With HSE, we obtain for Pd4NiPt4 (I4/mmm) (remark: doubtful) a mixing enthalpy with respect to I4/mmm Pd4Ni5 and I4/mmm Pd4Pt5 of -90.50 meV atom⁻¹.